β-Si3N4(0001) functionalized with NH2 at 6.0/nm² and NH at 6.0/nm², band of the Si-N stretch of NH2 bonded to Si (mixed with the motion of the slab's own bonds; 4 modes per cell) at the reacting site before the step N-H* + Hf(MeCp)2Me(OMe) → N-Hf(MeCp)2(OMe)* + CH4, computational cell 1.5 nm² in area by r²SCAN+rVV10 (remark: such values missed their lab check in r2SCAN+rVV10) -> harmonic wavenumber of the band's lowest mode 833 cm-1, harmonic wavenumber of the band's highest mode 847 cm-1, harmonic wavenumber (as seen by a field normal to the surface) 847 cm-1, harmonic wavenumber (as seen by a field parallel to the surface) 834 cm-1
uncovered (0001) face of ruthenium, band of the antisymmetric deformation of CH3 bonded to N (the lower in wavenumber of 2 such; 2 modes per cell) at the reacting site before the step NMe2* → MeN=CH2* + H* (earlier: NMe2 is adsorbed alone), computational cell 1.0 nm² in area by r²SCAN+rVV10 (remark: such values missed their lab check in r2SCAN+rVV10) -> harmonic wavenumber of the band's lowest mode 1357 cm-1, harmonic wavenumber of the band's highest mode 1378 cm-1
hydroxylated (1-102) surface of α-Al2O3 at OH coverages of 4.1 nm⁻² (terminal) and 4.1 nm⁻² (bridging), band of the bend of OH bonded to three Al (the lower in wavenumber of 2 such; 4 modes per cell) at the reacting site before the step O-H* + HfCl4 → O-HfCl3* + HCl, computational cell 1.2 nm² in area by r²SCAN+rVV10 (remark: such values missed their lab check in r2SCAN+rVV10) -> harmonic wavenumber of the band's lowest mode 1106 cm-1, harmonic wavenumber of the band's highest mode 1111 cm-1
Si0.5Ge0.5(100), with OH on each dimer's Si and H on its Ge, on alternate sides of the row, band of the O-H stretch of weakly hydrogen-bonded OH bonded to Si (2 modes per cell) at the reacting site after the step O-H* + HfCl4 → O-HfCl3* + HCl, computational cell 1.2 nm² in area by r²SCAN+rVV10 (remark: one random arrangement of the alloy; the product may have lower forms) -> harmonic wavenumber of the band's lowest mode 3759 cm-1, harmonic wavenumber of the band's highest mode 3764 cm-1
hydroxylated α-quartz SiO2(0001) with 9.7 geminal Si–OH per nm², band of the symmetric C-H stretch of CH3 bonded to Si (3 modes per cell) at the reacting site after the step O-H* + SiMe3(NMe2) → O-SiMe3* + HNMe2, computational cell 1.4 nm² in area by r²SCAN+rVV10 (remark: such values missed their lab check in r2SCAN+rVV10; the product may have lower forms) -> harmonic wavenumber of the band's lowest mode 3010 cm-1, harmonic wavenumber of the band's highest mode 3018 cm-1
OH-terminated amorphous InGaZnO4 (6.9 OH nm⁻²), band of the bend of OH bonded to Ga and In (mixed with the torsion of OH bonded to Si; bend of OH bonded to two Zn; the 3rd highest in wavenumber of 5 such; 2 modes per cell) at the reacting site after the step O-SiH2(NEt2)* + H2O → O-SiH2(OH)* + HNEt2 (earlier: SiH2(NEt2)2 binds at O-H and loses NEt2 as HNEt2), computational cell 1.2 nm² in area by r²SCAN+rVV10 (remark: such values missed their lab check in r2SCAN+rVV10; one small patch, and a learned potential made the glass; the product may have lower forms) -> harmonic wavenumber of the band's lowest mode 859 cm-1, harmonic wavenumber of the band's highest mode 888 cm-1, harmonic wavenumber (as seen by a field normal to the surface) 872 cm-1, harmonic wavenumber (as seen by a field parallel to the surface) 863 cm-1
one-third dissociated H2S monolayer on zinc-blende ZnS(110) (one molecule per surface Zn, fragments SH and H), band of the S-H stretch of weakly hydrogen-bonded SH bonded to three Zn (2 modes per cell), computational cell 1.2 nm² in area by r²SCAN+rVV10 -> harmonic wavenumber of the band's lowest mode 2553 cm-1, harmonic wavenumber of the band's highest mode 2586 cm-1, harmonic wavenumber (as seen by a field normal to the surface) 2572 cm-1, harmonic wavenumber (as seen by a field parallel to the surface) 2566 cm-1
Si(111) slab with H atoms on the remaining surface sites, band of the rock of GeH3 bonded to Si (mixed with the motion of the slab's own bonds; 4 modes per cell) at the reacting site after the step Ge2H6(g) → GeH3* + GeH3* (at two neighbouring top atoms (bare Si and bare Si)), computational cell 1.2 nm² in area by r²SCAN+rVV10 (remark: the product may have lower forms; less sure, as it couples to atoms that were held) -> harmonic wavenumber of the band's lowest mode 466 cm-1, harmonic wavenumber of the band's highest mode 481 cm-1
bare Ir(111), band of the Ir-C stretch of CH2 bonded to C and Ir (2 modes per cell) at the reacting site after the step ZnEt* → Zn* + Et* (earlier: ZnEt2 dissociates at its bond to Et), 1.0 nm² cell by r²SCAN+rVV10 (remark: such values missed their lab check in r2SCAN+rVV10; noisy force constants; the product may have lower forms) -> harmonic wavenumber of the band's lowest mode 475 cm-1, harmonic wavenumber of the band's highest mode 481 cm-1